Simulation summary

r²SCAN predicts that monoclinic Ti4TaN5 (titanium tantalum nitride) (space group C2/m, #12) has a modulus of elasticity in shear of 191 GPa and a Young's modulus E of 474 GPa.
r²SCAN gives tetragonal intermetallic Ta2ZnAl5 (space group P4/mmm, #123) an enthalpy of formation of -0.31 eV per atom.
r²SCAN gives In2SbTe (space group R-3m) a ρ of 6.85 g/cm^3, an energy above the lowest-energy combination of other phases of 115 meV/atom, a crystal binding energy relative to isolated atoms of 2.65 eV per atom and a density of states at the Fermi level of 0.24 per eV per atom.
r²SCAN predicts that the (001) surface of triclinic MgAl4Te7 (magnesium aluminum telluride) (space group P1, #1) has a specific surface energy of 0.37 J/m2.
G₀W₀@r2SCAN predicts that Ba2SnO2S2 (space group I4/mmm) has a fast impact-ionisation onset E_onset (electrons, G0W0) of 10.5 eV, a theoretical G₀W₀ QP energy gap taken as input to the ionization rates of 2.34 eV, a G0W0 onset energy for rapid impact ionization by hot holes of 5.5 eV and a G0W0 electron lifetime at 15 eV above the CBM of 1.15 fs.
r2SCAN+rVV10 predicts that trigonal YSi3O (space group P-3m1, #164) has an enthalpy of formation of -1.40 eV per atom.
HSE06+D3 predicts that monoclinic PtSn3S8 (platinum tin sulfide) (space group P2/m, #10) has a theoretical smallest direct band-gap energy Eg,dir of 2.03 eV, a ρ of 5.36 g/cm^3 and an energy above the lowest-energy combination of other phases of 0 meV/atom.
GGA-PBEsol gives V-phase Sc2AlSi2 a cell volume per atom of 17.0 Å^3/atom.
r²SCAN gives rhombohedral ZrTiCN (space group R3m, #160) a cell volume per atom of 11.2 Å^3/atom.
r²SCAN gives orthorhombic KZnCrO4F (space group Pna2_1, #33) (temperature: 300) a relative weight of four-phonon processes in the scattering of heat-conducting phonons at 300 K (r2SCAN Boltzmann transport) of 20.2 % and a cutoff MFP giving half of the total lattice thermal conductivity at 300 K by the BTE with the r2SCAN meta-GGA of 9.8 nm.
r2SCAN+rVV10, for the best-conducting or the mean polarisation gives monoclinic NdHf3S6 (neodymium hafnium sulfide) (space group C2/m, #12) a lowest plasmon excitation energy (polarization-averaged or polarized along the best-conducting direction) of 1.91 eV.
r2SCAN+rVV10 gives monoclinic AgCuHgZnBr6 (space group C2, #5) a bulk modulus B of 19 GPa.
r²SCAN gives the (100) surface of LuGaO3 (space group P21/c) a specific surface energy of 1.03 J/m2.
r²SCAN predicts that Sn2TaSe2 (space group Fmm2) has a reflectance difference between polarizations at 633 nm of 27 points.
DD-RSH-CAM with spin-orbit coupling predicts that monoclinic Hg2Ga4GeSiP8 (space group Pm, #6) has a theoretical band gap of 1.95 eV.
HSE gives α-PdCl2 a theoretical band gap of 2.42 eV.
r²SCAN gives trigonal intermetallic K3PdAu5 (space group P-3m1, #164) an enthalpy of formation of -0.34 eV per atom.
r²SCAN gives tetragonal AgGaGeSiP4 (space group I-4, #82) (carriers: holes, per-atom: 0.1) a r2SCAN superconducting transition temperature at a doping of 0.1 holes per atom of 1.8 K, an anisotropic Tc at a doping of 0.1 holes per atom (r2SCAN) of 1.9 K, an e-ph coupling parameter for 0.1 doped holes per atom using the r²SCAN functional of 0.51 and an ω_log (r2SCAN, 0.1 holes/atom) of 14.6 meV.
r²SCAN gives LiGeB6 (space group Cmce) an enthalpy of formation of -0.19 eV per atom.
r2SCAN+rVV10 predicts that tetragonal Sr2LaO3 (strontium lanthanum oxide) (space group I4/mmm, #139) has a lowest plasma energy ħω_p over all polarisations of 3.36 eV, an ωp,mid/ωp,max (principal values) of 1, a solar absorptance αs (flat surface) of 50 %, a T_vis (daylight, 10 nm thick film) of 92 %, a Q_LSP (−ε′/ε″) at 633 nm of 0.86 and an optical reflectivity at a wavelength of 633 nm of 45 %.
Meep, on r2SCAN gives monoclinic Mg8Ru5Os3B32 (magnesium ruthenium osmium boride) (space group Pm, #6) (gap: HSE06, wavelength: 248, period: 100, width: 30, height: 150) an extinction ratio of the wire grid at 248 nm of 38.9 dB and a transmission of the wire grid at 248 nm of 42 %.
HSE gives cubic CsTl3Br4 (cesium thallium bromide) (space group Pm-3m, #221) a theoretical smallest direct band-gap energy Eg,dir of 2.98 eV.
HSE gives Be3SiAs2Se2 (space group P-4m2) a HSE06 Fermi surface complexity factor for electrons of 2.1, a HSE06 electron effective mass along the lightest direction of 0.30 m₀, an effective mass m* of electrons along the axis of largest mass from the HSE06 hybrid functional of 23.03 m₀, a min[E_CB2(k) − E_CB1(k)] for k near the CBM (HSE06) of 0.11 eV, an assured n-type complexity factor calculated with the HSE06 hybrid functional of 2.1 and an assured m*_DOS,e (HSE06) of 0.59 m₀.
r²SCAN predicts that α-LiBO2 has a bulk modulus B of 62 GPa.
r2SCAN+rVV10 gives tetragonal TbIr4B4 (terbium iridium boride) (space group P4_2/n, #86) a ρ of 14.18 g/cm^3, an energy above the lowest-energy combination of other phases of -25 meV/atom and a density of states at the Fermi level of 0.24 per eV per atom.
r2SCAN+rVV10 gives orthorhombic Li2ZnZrSb8O16 (space group C222, #21) a ρ of 5.43 g/cm^3 and a crystal binding energy relative to isolated atoms of 4.61 eV per atom.
r²SCAN gives hexagonal SrNiH3 (strontium nickel hydride) (space group P6_3/mmc, #194) a width of the transparency window above the lowest plasmon of 0.27 eV, a hyperbolic bandwidth of 0.00 eV, a chroma C* of 14, a CIELAB lightness of 50, a CIE a* of -2 and a yellowness (b*) of -14.
r²SCAN gives orthorhombic Ni3ZnAlGe5 (nickel zinc aluminum germanide) (space group Immm, #71) a cell volume per atom of 14.8 Å^3/atom.
perturbation theory (r2SCAN) predicts that triclinic Tl4Si2Te5Se (space group P-1, #2) has a high-frequency dielectric constant used as input to AMSET of 11.5.
r2SCAN+rVV10 gives cubic SbTe (space group Fm-3m, #225) an enthalpy of formation of 0.03 eV per atom.
HSE gives monoclinic Sr3CaSc3In4GaO16 (space group Pm, #6) a theoretical smallest direct band-gap energy Eg,dir of 4.61 eV and a theoretical E_gap with SO coupling of 4.50 eV.
r2SCAN+rVV10 gives ZnBe2Se3 (space group P3m1) a theoretical smallest direct band-gap energy Eg,dir of 3.28 eV.